Computed values

crystal, space group, case, functional, thermoelectric power at 600 K and a carrier density of 1e+18 cm⁻³ [uV/K], thermoelectric power at 600 K and a carrier density of 1e+19 cm⁻³ [uV/K], thermoelectric power at 600 K and a carrier density of 1e+20 cm⁻³ [uV/K], thermoelectric power at 600 K and a carrier density of 1e+21 cm⁻³ [uV/K]
YAlC, Cmcm, electrons, HSE06 with spin–orbit coupling, -15, -15, -15, -11
monoclinic Sr2PdZrO6, P21/c, negative charge carriers (e⁻), r²SCAN with spin–orbit coupling, -695, -496, -299, -107